{"compound": "Sc5Al2N7", "space_group": "R-3m", "system": "+1.5% biaxial strain in the (0001) plane", "method": "DFT-HSE06", "calculated minimum direct band gap [eV]": 2.564}